DFT results

Within MVS, a Sn dopant on a Ga site (Sn_Ga) (14-fold site) in YPd4Ga8 in I4/mmm (12.5% Sn doping) is found to have an electronic DOS in a window of about ±0.4 eV centered on the Fermi energy of 0.305 states/eV per atom.
The (101) surface of rutile MoO2 in P42/mnm (10.4 Å film) was studied in DFT (PBEsol), where its electronic DOS in a window of about ±0.2 eV centered on the Fermi energy equals 0.598 states/eV per atom and its spin polarization near E_F equals 16.08 %.
Within HSE06 hybrid DFT, tricalcium silicate in P6_3mc is found to have a calculated largest energy gap near the Fermi level of 4.455 eV and a calculated highest occupied to lowest unoccupied eigenvalue gap of 4.455 eV.
A slab cut parallel to the (11-20) plane of TiAgIn (thickness ≈ 9 Å, Mg substituted for the outermost Ag) was studied in DFT (PBEsol), where its electronic DOS in a window of about ±0.2 eV centered on the Fermi energy equals 0.912 states/eV per atom, its spin polarization near E_F equals 2.22 % and its largest atomic spin magnetic moment equals 0.690 μB.
Within mTASK, a neutral N vacancy (V_N) (next to 3 Hf and 3 In) in Sc2InHf2N5 in C2/m (30-atom simulation cell) is found to have an electronic DOS in a window of about ±0.4 eV centered on the Fermi energy of 0.139 states/eV per atom.
Within HSE06 hybrid DFT, MgBePbGeP4 in I-4 is found to have a formation energy from the elements of -0.22 eV/atom.
Within r2SCAN+D3(BJ)-ATM, the (001) surface plane of KAuS3 in C2/c (film 6.9 angstroms in thickness) is found to have a calculated smallest valence-to-conduction band gap at the same k-point of 2.408 eV.
Hf5Zr3N8O4 in Imm2 was studied in r2SCAN meta-GGA (remark: doubtful), where its hole effective mass m_h* harmonically averaged over directions equals 0.577 m0.
Within r2SCAN meta-GGA, an Ir dopant on a Rh site (Ir_Rh) in MgZrRh in Pnma (site fraction 1/8) is found to have an electronic DOS in a window of about ±0.4 eV centered on the Fermi energy of 0.573 states/eV per atom.
Within DFT-LDA, K2NaGaH6 in Fm-3m (remark: doubtful: it includes the strain energy of another functional's geometry) is found to have a mixing energy relative to K3GaH6 and Na3GaH6 in the Fm-3m structure of -84.87 meV/atom.
Within HSE06 hybrid DFT, Sr7TaO8 in Fmm2 (dopants close together) is found to have a calculated largest energy gap near the Fermi level of 3.325 eV.
Within PET-OMat-S (machine-learned potential), Zr substituting for Mg in MgAl2O4 in Cmcm (1 in 6) is found to have a substitution energy E_sub of 3.32 eV.
A Ni dopant on a Pd site (Ni_Pd) (4-fold site) in Pd3Te4 in I4_1/amd (site fraction 1/12) was studied in r2SCAN+rVV10, where its electronic DOS in a window of about ±0.4 eV centered on the Fermi energy equals 0.546 states/eV per atom.
Within vdW-DF-C09, the (010) surface of MnCO3 in P2/c (14.3 Å film) (remark: not the ground state) is found to have an ionization potential (IP) of 5.14 eV.
Y2Ga2S in C2/m was studied in DFT (PBEsol), where its electronic DOS in a window of about ±0.4 eV centered on the Fermi energy equals 0.243 states/eV per atom.
A slab cut parallel to the (010) plane of CuP4 (thickness ≈ 7 Å, Sb substituted for the outermost P) was studied in r2SCAN meta-GGA, where its electronic DOS in a window of about ±0.2 eV centered on the Fermi energy equals 0.394 states/eV per atom.
Within r2SCAN meta-GGA, a Sb dopant on a Te site (Sb_Te) in Fr2CdTe2 in Ibam (site fraction 1/12) is found to have a total magnetization of the cell of 1 μB and a largest atomic spin magnetic moment of 0.427 μB.
A neutral native Li interstitial (Li_i) in Li2NiCuO4 in P2/m (32-atom simulation cell) was studied in r2SCAN meta-GGA, where its largest displacement of a host atom equals 0.817 Å.
MnAl10Au2 in P1 (dopants close together) was studied in DFT-LDA (remark: doubtful: it includes the strain energy of another functional's geometry), where its E(pair) − E(isolated defects) equals 0.357 eV.
Within r2SCAN meta-GGA, neutral Li at an interstitial site (Li_i) in M-carbon (C) (32-atom supercell, elemental reference states) (remark: doubtful: it includes the strain energy of another functional's geometry) is found to have a defect formation energy of 4.74 eV.
Within HSEsol, a freestanding sheet of GdSI in Pmmn (1L nanosheet) is found to have a magnetic moment of 2.33 Bohr magnetons per atom.
Within TPSS, Sc3Ti3FeBi2 in P-62m is found to have a formation energy from the elements of -0.38 eV/atom.
Within DFT (PBEsol), the (100) surface plane of ScPd4Au3 in I4/mmm (film 10.2 angstroms in thickness) is found to have an electronic DOS in a window of about ±0.2 eV centered on the Fermi energy of 0.301 states/eV per atom.
A Pb dopant on a Mg site (Pb_Mg) in MgLaCuGa2 in I-4m2 (site fraction 1/5) was studied in PET-OMat-S (machine-learned potential), where its substitution energy E_sub equals 0.15 eV.
Within SOGGA, a neutral In vacancy (next to 1 Ag, 6 In and 5 Ni) in Ni5AgIn9 in P31m (30-atom cell, from the pure elements) (remark: doubtful: it includes the strain energy of another functional's geometry) is found to have a defect formation energy of 2.01 eV.
Within HSE06 hybrid DFT, a Cd dopant on an In site (Cd_In) (next to 8 In and 4 Y) in YScIn6 in P4/mmm (site fraction 1/24) is found to have a substitution energy E_sub of 0.10 eV.
Within TASK, Ru substituting for Si in SiN2 in Pa-3 (25% Ru) (remark: doubtful: the moment doesn't fit the electron count, so bands are partly filled on this k-mesh) is found to have a calculated largest energy gap near the Fermi level of 1.974 eV and a calculated highest occupied to lowest unoccupied eigenvalue gap of 0.000 eV.
Within TM, In substituting for Ca (site 1 of 3) in Ca5MgS6 in C2/m (5% In) is found to have a total magnetization of the cell of 1 μB and a largest atomic spin magnetic moment of 0.343 μB.
Within HSE06 hybrid DFT, a Mo dopant on a Cu site (Mo_Cu) in copper metasilicate in Pmma (site fraction 1/6) (remark: not the ground state) is found to have a calculated highest occupied to lowest unoccupied eigenvalue gap of 0.527 eV, a total magnetization of the cell of 5 μB and a largest atomic spin magnetic moment of 2.496 μB.
Ag substituting for Cu (5-fold site) in CaCu2As2 in Cmme (1 in 12) was studied in HSE12, where its electronic DOS in a window of about ±0.4 eV centered on the Fermi energy equals 0.179 states/eV per atom.
Within DFT (PBEsol), Fe5Co4 in I4/mmm is found to have a polycrystalline shear wave velocity of 3.502 km s⁻¹ and a Debye temperature derived from elastic moduli of 523.5 K.
Within DFT (PBEsol), a (010) film of NaGaO2 (about 7 Å thick, with Ag for the outermost Na) is found to have an average nearest-neighbor distance ⟨d_NN⟩ of 1.899 Å, a distance between the outermost atomic planes of 5.981 Å and a distance from a substituent to the closest unsubstituted atom of the slab of 2.188 Å.